Simulation summary

Compound; System; Method; Remark; Result
monoclinic HfO2; Ru_i, charge 0, atom: Ru with 4 O at 2.08 to 2.11 Å and 3 Hf at 2.46 to 2.84 Å, part of the defect; HSE06 ΔSCF on r²SCAN geometries; such values missed their lab check, which had only other elements; ΔEB(Ru 3d) relative to Ru_Hf (q = -2) -1.15 eV
4H-SiC; Ru_i, 4H polytype, charge +2, atom: Ru with 6 Si at 2.16 to 2.65 Å and 6 C at 2.19 to 2.22 Å, part of the defect; HSE06 ΔSCF on r²SCAN geometries; such values missed their lab check, which had only other elements; ΔEB(Ru 3d) relative to Ru_Si (q = 0) 1.62 eV
corundum (Al2O3); Ru_i, charge -2, atom: Ru with 4 O at 2.03 to 2.62 Å and 5 Al at 2.18 to 2.62 Å, part of the defect; PBEsol ΔSCF on r²SCAN geometries; such values missed their lab check, which had only other elements; ΔEB(Ru 3d) relative to Ru_Al (q = -1) -3.25 eV
Ru(0001)/a-SiO2/Ru(0001) MIM structure with 1.1 added oxygen atoms per nm²; "Ru atom (bonded to 11 Ru at 2.55 to 2.75 Å; 2.6 Å from the defect's centre; 2.1 Å into the electrode from the electrode's outer plane) at a Ru vacancy (4.2 Å into the electrode from the electrode's outer plane) in a stack"; r²SCAN ΔSCF; "atoms' shifts narrowly missed their lab check; one small model of the interface"; Ru 3d binding energy shift with respect to the same atom without the defect -0.15 eV